Simulation summary

CuZnAs (P63mc)
functional: PBEsol
remark: without LO-TO splitting
top zone-centre optical mode: 236 cm-1